Simulation summary

crystal	space group	case	theory	remark	result
As<sub>4</sub>CaP<sub>2</sub>Sr<sub>5</sub>	Amm2	-	PBEsol	-	shear modulus (VRH average) 27.31 GPa; VRH-averaged elastic modulus E 68.44 GPa; max. Γ phonon freq. (computed cell) 385.2 cm-1; energy relative to the composition-weighted average of Ca<sub>3</sub>As<sub>2</sub>P and Sr<sub>3</sub>As<sub>2</sub>P in their P-62m forms 5.798 meV per atom; Poisson's ratio (Hill) 0.253; longitudinal acoustic velocity (polycrystalline average) 4.485 km s⁻¹
Mo<sub>2</sub>N<sub>3</sub>Ti<sub>2</sub>	I4/mmm	-	r2SCAN	-	phonon-limited basal-plane resistivity at room temperature 26.47 μΩ cm; phonon-induced electrical resistivity in the c direction at room temperature 20.97 μΩ cm; λ<sub>ep</sub> 0.665; 300 K electron mean free path 4.326 nm
Ag<sub>2</sub>BaS<sub>2</sub>SiTe<sub>2</sub>	C2	-	PBEsol	-	electron band mass 0.46 m₀
AsN<sub>2</sub>Nb<sub>4</sub>P	P-6m2	-	HSE06	-	N(E) within ~0.2 eV of E<sub>F</sub> 0.387 states/eV per atom
BrClP<sub>2</sub>Sr<sub>4</sub>	P2/m	-	r2SCAN	doubtful	electron band mass 0.46 m₀
CrF<sub>6</sub>Ni	R-3	on the lattice of NiMoF6	r2SCAN	-	total magnetic moment per atom 0.00 Bohr magnetons per atom
BiF<sub>6</sub>Fr<sub>2</sub>Rb	Fm-3m	-	N12	-	electron band mass 1.12 m₀
SnSi4	Imma	-	PET-OMAD-S (machine-learned potential)	-	average volume per atom 22.5 Å³ per atom
InLa<sub>2</sub>Si<sub>2</sub>	Immm	-	HSE06	-	N(E) within ~0.2 eV of E<sub>F</sub> 0.484 states/eV per atom
Ca2Ga4Se5S3	P1	-	PBEsol	-	static relative permittivity 12.7
CuFePd<sub>2</sub>	P4/mmm	+0.75% uniaxial strain along [001]	PBEsol	-	total magnetic moment per atom 0.87 Bohr magnetons per atom
Ag<sub>5</sub>Pd	Cmmm	+0.8% biaxial strain in the (100) plane	HSE06	-	wavenumber of the lowest-lying optical phonon at the Brillouin zone centre (negative if imaginary) 90.13 cm-1